Calculated properties

Mg3Ag6Zn (P21/m) by DFT (r2SCAN) -> shear modulus 24 GPa, Young's modulus 65 GPa
orthorhombic Ac4GeTe3 (Cmmm) by DFT (LDA) -> shear modulus 29 GPa, Young's modulus 75 GPa
tetragonal copper magnesium tin selenide (I-4) by r²SCAN+rVV10 -> shear modulus 22 GPa, Young's modulus 59 GPa
wadeite-type K2TiSi3O9 by DFT (r2SCAN) -> shear modulus 48 GPa, Young's modulus 120 GPa
rhombohedral NaCaSi4 (R3m) by DFT (r2SCAN) -> shear modulus 33 GPa, Young's modulus 82 GPa
C49 zirconium disilicide by DFT (r2SCAN) -> shear modulus 101 GPa, Young's modulus 240 GPa; vs observed: Young's modulus 262.82 GPa (293 K)
tetragonal Zr2Ga (I4/mcm) by DFT (r2SCAN) -> shear modulus 58 GPa, Young's modulus 149 GPa
orthorhombic PrNi2Ga3 (Cmcm) by DFT (r2SCAN) -> shear modulus 56 GPa, Young's modulus 144 GPa
rhombohedral ordered ZnSe0.8S0.2 (R3m) by DFT (r2SCAN) -> shear modulus 31 GPa, Young's modulus 81 GPa
orthorhombic Rb2Sn3O7 (Pnma) by r²SCAN+rVV10 -> shear modulus 47 GPa, Young's modulus 122 GPa
ScMoB4 (Immm) by DFT-PBEsol -> shear modulus 233 GPa, Young's modulus 540 GPa
orthorhombic MgGa2SiN4 (Pmn2_1) by DFT-PBEsol -> shear modulus 104 GPa, Young's modulus 262 GPa
monoclinic In2O2(TeO3) (P2_1/c) by DFT (r2SCAN) -> shear modulus 42 GPa, Young's modulus 106 GPa
tetragonal Zn5Al2S8 (I-4m2) by DFT (r2SCAN) -> shear modulus 34 GPa, Young's modulus 87 GPa
CdC4HO4N3·2H2O (P21/c) by r²SCAN+rVV10 -> shear modulus 11 GPa, Young's modulus 30 GPa
Gd3Sc2Al3O12 garnet by DFT (r2SCAN) -> shear modulus 90 GPa, Young's modulus 229 GPa
hexagonal SrPd2In (P6_3/mmc) by DFT (r2SCAN) -> shear modulus 25 GPa, Young's modulus 65 GPa
tetragonal SrMg9Pt2 (I4_1/amd) by DFT (r2SCAN) -> shear modulus 20 GPa, Young's modulus 52 GPa
tetragonal Cu2ZnGeTe4 (I-4) by r²SCAN+rVV10 -> shear modulus 27 GPa, Young's modulus 70 GPa
tetragonal Pt4Cd3In (I4/mmm) by r²SCAN+rVV10 -> shear modulus 61 GPa, Young's modulus 163 GPa
hexagonal KAu2Cd3 (P6/mmm) by DFT (r2SCAN) -> shear modulus 17 GPa, Young's modulus 44 GPa
monoclinic ZrTa2C3 (C2/m) by DFT (r2SCAN) -> shear modulus 217 GPa, Young's modulus 526 GPa
monoclinic Tl3UF7 (Cm) by r²SCAN+rVV10 -> shear modulus 9 GPa, Young's modulus 25 GPa
hexagonal ZrBe2 (P6/mmm) by DFT (r2SCAN) -> shear modulus 101 GPa, Young's modulus 237 GPa